When the (100) surface of GaAl2N3 (C2/m) (6.2 Å film) is calculated with HSEsol, the electron affinity is 2.6 eV.
When a 2D form of MnS2 (P6_3mc) (4L) is calculated with r2SCAN+rVV10 (remark: doubtful), the electron affinity is 5.7 eV.
We ran HSE on the (110) facet of Cs3Te2Se2 (P-1) (8.8 Å thick film) and found that its electron affinity is 2.1 eV.
We ran LDA+U on a 2D form of Ta2Cr2O11 (R-3m) (2L) and found that its electron affinity is 6.6 eV.
When the (100) facet of CsCaBr3 (Cmcm) (8.6 Å thick film) is calculated with r²SCAN, the electron affinity is 1.9 eV.
We ran r2SCAN+rVV10 on the (001) facet of NaP (P2_12_12_1) (5.0 Å thick film) and found that its electron affinity is 1.2 eV.
When the (001) facet of KMnO4 (Pnma) (3.7 Å thick film) is calculated with LDA+U, the electron affinity is 5.1 eV.
When a 2D form of CaPb2Br6 (C2/m) (2L) is calculated with sX-LDA, the electron affinity is 3.9 eV.